Simulation summary

- Ba2O6SbSc (Fm-3m): r2SCAN shifted to the HSE06 gap direct absorption edge (α = 10 μm⁻¹) 6.39 eV, α_dir(589 nm) 0.00 per μm, ideal PCE at 0.5 μm absorber thickness (direct transitions only) 0.0 %
- AuCrSe3Sn (Cmcm): DFT (r2SCAN) V_zz at the Cr nucleus 3.57 ×10²¹ V/m², Cr quadrupolar asymmetry parameter η_Q 0.28, Cr quadrupolar coupling constant C_Q (absolute value) 13.0 MHz, frequency of the uppermost Cr NQR line 6.57 MHz, V_zz at the Sn nucleus 13.5 ×10²¹ V/m², Sn quadrupolar asymmetry parameter η_Q 0.84
- Ba2O6VZr (I4/mmm): r2SCAN+U E_hull 38 meV per atom, mass density 6.29 g/cm3
- LaPd4Sb (Cmmm): DFT (r2SCAN) real part of the dielectric function at 633 nm -5.3, imaginary part of the dielectric constant at a wavelength of 633 nm 14
- STi3 (Cmcm): DFT (r2SCAN) elastic stiffness C44 77.2 GPa, elastic stiffness C55 96.0 GPa, elastic stiffness C66 76.0 GPa
- Ag6Au3In2 (C2/m): DFT (r2SCAN) N(E_F) with SOC 0.28 per eV per atom
- Fr4Mg3H10 (Cmce): DFT (r2SCAN) cell volume per atom 19.4 Å3/atom
- Co3Mn3O16Ti2 (Cm): r2SCAN+U CBM effective mass 19.00 m_e
- InLaNi2 (Pmma): DFT (r2SCAN) σ_abs/V for a small spherical nanoparticle in water at λ = 400–700 nm 18 μm²/μm³, σ_abs/V for a small spherical nanoparticle in water at λ = 700–1350 nm 5.5 μm²/μm³
- V4SnGeN2 (P-6m2): DFT (r2SCAN) interband ε_2 at 3 eV 14, interband ε_2 at 5 eV 10
- Cl6LiRbTe (P312): r2SCAN+rVV10 shifted to the HSE06 gap refractive index perpendicular to the c axis at 589 nm 2.03, n_c(589 nm) 2.00
- CaGaRh (Pnma): DFT (r2SCAN) E_form -0.73 eV atom⁻¹